[r2SCAN] CdZnP4 [Cc], (010) surface: surface energy = 0.67 J/m²
[r2SCAN] Mo2SrO7 [P21/c]: shear modulus = 7 GPa, Young's modulus = 16 GPa
[HSE06+D3] (SF3)(BF4) [P213]: computed band gap = 7.80 eV
[r2SCAN] NdWN3 [Pna21], temperature: 300: lattice thermal conductivity in its best direction at 300 K by the Boltzmann equation in r2SCAN = 6.85 W/(m K), mean lattice thermal conductivity with one isotope of each element at 300 K by the Boltzmann equation in r2SCAN = 6.09 W/(m K), share of the heat-carrying phonons' scattering that is by four-phonon collisions at 300 K by the Boltzmann equation in r2SCAN = 4.2 %, free path beyond which half of the heat is carried at 300 K by the Boltzmann equation in r2SCAN = 35.3 nm, lattice thermal conductivity along a at 300 K by the Boltzmann equation in r2SCAN = 5.51 W/(m K), lattice thermal conductivity along b at 300 K by the Boltzmann equation in r2SCAN = 6.85 W/(m K)
[r2SCAN] GePS [Pnma]: formation energy = -0.15 eV per atom
[r2SCAN+rVV10] CsSiI3 [R3m]: volume = 41.0 Å³ per atom
[r2SCAN+U] iron(III) niobate (FeNbO4) [P21212], (111)-oriented surface: surface energy = 1.05 J/m²
[r2SCAN+U] Ni2NaKO4 [C2/m] (remark: without scattering by spins): lattice thermal conductivity along a at 300 K by the Boltzmann equation in r2SCAN+U = 8.26 W/(m K), lattice thermal conductivity along b at 300 K by the Boltzmann equation in r2SCAN+U = 23.13 W/(m K), lattice thermal conductivity along c at 300 K by the Boltzmann equation in r2SCAN+U = 5.41 W/(m K), lattice thermal conductivity in its best direction at 300 K by the Boltzmann equation in r2SCAN+U = 23.13 W/(m K), mean lattice thermal conductivity with one isotope of each element at 300 K by the Boltzmann equation in r2SCAN+U = 12.52 W/(m K)
[vdW-DF-cx] In2NbS2 [P63/mmc]: volume = 21.5 Å³ per atom
[r2SCAN] Al8BeZn3O16 [P63mc]: formation energy = -2.98 eV per atom
[r2SCAN] Nb2CuBSe2 [P3m1]: shear modulus = 69 GPa, Young's modulus = 177 GPa
[r2SCAN] GaIrW (211) [F-43m]: surface energy = 2.56 J/m²
[r2SCAN] In2RhCa (041) [Cmcm]: work function = 3.51 eV
[r2SCAN] Al4CuSc (114) [I4/mmm]: surface energy = 1.40 J/m²
[r2SCAN+rVV10] HgAgAsF6 [P312]: formation energy = -1.83 eV per atom
[r2SCAN, with independent particles] BaReIrB2 [I-4m2]: film's extinction coefficient k at 248 nm = 1.77, film's refractive index n at 248 nm = 2.68